When a neutral missing selenium atom (next to 1 Sn and 2 Ti) in a sheet of ZrTi₂Sn₂Se₁₀ (zirconium titanium tin selenide) (supercell of 30 atoms) is calculated with r²SCAN, the ionization potential (IP) is 5.35 eV. We ran PBEsol on La4PoTe3 (Pm-3m) and found that its electronic DOS in a window of about ±0.4 eV centered on the Fermi energy is 0.677 states/eV per atom, its ω_max(Γ) of the simulation cell is 150.4 cm-1 and its alloy formation enthalpy from the Fm3̄m parent compounds LaPo and LaTe is 6.102 meV/atom. We ran vdW-DF-C09 on a gallium dopant on a germanium site in tetragonal La₂Ir₄GeAs₃ (No. 115) (on 1 of 4 sublattice sites) (remark: doubtful: it includes the strain energy of another functional's geometry) and found that its substitution energy is 0.09 eV. When a nickel dopant on a cobalt site (12-fold site) in rhombohedral Ti₄Co₇Ge₃Si₃ (No. 160) (on 1 of 14 sublattice sites) is calculated with LDA (remark: doubtful: it includes the strain energy of another functional's geometry), the substitution energy is 0.19 eV. We ran SevenNet-l3i5 (machine-learned potential) on VW3N4 (Imm2) and found that its G_VRH is 90.80 GPa, its Hill Young's modulus EH is 246.6 GPa, its νH is 0.358, its longitudinal wave velocity of the polycrystalline aggregate is 5.500 km/s, its shear sound speed (polycrystalline) is 2.589 km/s and its Debye temperature ΘD from the average sound velocity is 401.5 K. When a molybdenum dopant on a vanadium site in tetragonal VNi₂Si₃ (vanadium nickel silicide) (No. 115) (on 1 of 4 sublattice sites) is calculated with r2SCAN-L (remark: doubtful: it includes the strain energy of another functional's geometry), the substitution energy is 0.94 eV. We ran r²SCAN on a neutral missing phosphorus atom (next to 4 Co and 2 Ni) in monoclinic Co₃NiP₄ (cobalt nickel phosphide) (No. 6) (supercell of 32 atoms) and found that its electronic DOS in a window of about ±0.4 eV centered on the Fermi energy is 0.453 states/eV per atom. We ran TM on monoclinic CrSeI (No. 11) and found that its maximum local spin moment is 3.056 μ_B.